Calculated properties

PET-OMAD-S (machine-learned potential) run on BeZnS2 (space group P-4m2), -3.6% uniaxial strain along [100] finished: mean lattice thermal conductivity at 300 K = 32.46 W/(m K), lattice thermal conductivity across the c axis at 300 K = 36.73 W/(m K), lattice thermal conductivity along the c axis at 300 K = 23.93 W/(m K), mean lattice thermal conductivity at 300 K with a single isotope of each element = 36.23 W/(m K)
PET-OMat-S (machine-learned potential) run on zinc-blende ZnSe, +1% uniaxial strain along [001] finished: mean lattice thermal conductivity at 300 K = 15.28 W/(m K), lattice thermal conductivity across the c axis at 300 K = 15.04 W/(m K), lattice thermal conductivity along the c axis at 300 K = 15.76 W/(m K), mean lattice thermal conductivity at 300 K with a single isotope of each element = 16.09 W/(m K) [experimental value: unstrained ZnSe (F-43m): thermal conductivity = 18 W/(m K) (polycrystal, CVD); unstrained ZnSe (cubic, F-43m): thermal conductivity = 18 W/(m K) (single crystal); unstrained ZnSe (sphalerite, F-43m): thermal conductivity = 19 W/(m K)]
PET-OMat-S (machine-learned potential) run on cubic diamond (C) finished: mean lattice thermal conductivity at 300 K = 2203 W/(m K), mean lattice thermal conductivity at 300 K with a single isotope of each element = 3131 W/(m K) [experimental value: thermal conductivity = 19.5 W/(cm K) (diamond, polycrystal, 298 K, CVD, 0.5 mm thick, 30 um grains, steady-state heat flow)]
PET-OMat-S (machine-learned potential) run on rorisite (CaFCl) (space group P4/nmm, no. 129), +3% biaxial strain in the (001) plane finished: mean lattice thermal conductivity at 300 K = 1.572 W/(m K), lattice thermal conductivity across the c axis at 300 K = 1.781 W/(m K), lattice thermal conductivity along the c axis at 300 K = 1.154 W/(m K), mean lattice thermal conductivity at 300 K with a single isotope of each element = 1.577 W/(m K)